Simulation summary

When Rh on Al's site at the 1/2⟨110⟩ edge dislocation in aluminum (Fm-3m, #225) (slip vector 1/2⟨110⟩ on (111), line sense along ⟨112⟩, one defect per 9.8 Å of dislocation length) is calculated with GGA-PBEsol, the Rh nearest-neighbour distance in bulk is 2.77 Å and the Löwdin atomic charge on Rh (bulk) is 0.32 e.

When Rh on Mo's site at the 1/2⟨111⟩ edge dislocation in molybdenum (Im-3m, #229) (slip vector 1/2⟨111⟩ on (110), line sense along ⟨112⟩, one defect per 7.7 Å of dislocation length) is calculated with GGA-PBEsol, the Rh nearest-neighbour distance in bulk is 2.75 Å and the Löwdin atomic charge on Rh (bulk) is 0.17 e.